Calculated properties

We ran DFT (r2SCAN) on an O atom (bonded to 1 In, 1 Ga and 1 Zn; to 2 In, 1 Ga and 1 Zn without the defect; 1.81 Å from the defect) at interstitial H (charge -1; as a hydroxyl; nearest metals Ga at 2.4 Å, In at 2.5 Å, Zn at 2.5 Å, In at 2.8 Å and In at 2.8 Å) in amorphous InGaZnO4 quenched at 270 K/ps (remark: not checked against measurements; a learned potential made the glass; metals trap two of the electrons, and in HSE06 such forms are almost never as stable as charge +1; includes a lasting rearrangement of the glass; without the cell's charged background, about 0.2 eV higher per unit of positive charge; with the core hole its sign may differ) and found that its initial-state O 1s binding-energy shift (relative to its element's mean in the defect-free film) is -0.18 eV and its initial-state O 1s binding-energy shift (relative to the same atom without the defect) is -0.56 eV. When a Pt-for-Si substitution in β-Si3N4 (P6_3/m, No. 176) (total spin moment of 1 μB in the -1 charge state and 0 μB in the -2 charge state) is calculated with HISS (remark: the spin is unsure; such barriers missed their lab check, and real ones can be far lower), the Marcus capture barrier (electron capture at charge -1) is 1.16 eV and the Marcus capture barrier (hole capture at charge -2) is 2.31 eV. We ran harmonic transition-state theory on rev-vdW-DF2 on the formation of surface-bound Al(CH3CH(CH2)CH3)Cl and CH3CH(CH2)CH3 species from adsorbed Al(CH3CH(CH2)CH3)2Cl on the (110) face of IrAl terminated by aluminum and iridium (remark: this method missed its lab check on barriers) and found that its log10 of the backward rate constant in s⁻¹ (300 °C, per site at unit coverages) is 4.6 and its log10 of the reaction probability per collision from the gas (300 °C) is 0.0. When polar orthorhombic (Pca21) Hf0.5Zr0.5O2 with Ce on 6.25% of the cation sites ((001) film at +2% biaxial strain, one quasi-random Hf15Zr15Ce2O64 cell, uniform polarization reversal with oxygen crossing the cation planes, through Pbcm) is calculated with DFT-PBEsol (remark: not checked against measurements), the switching barrier is 154.7 meV per formula unit, the energy of the reversed state relative to the start, with the dopants left in place is 0.1 meV per formula unit and the spontaneous polarization (half the charge switched along c) is 71.4 μC/cm².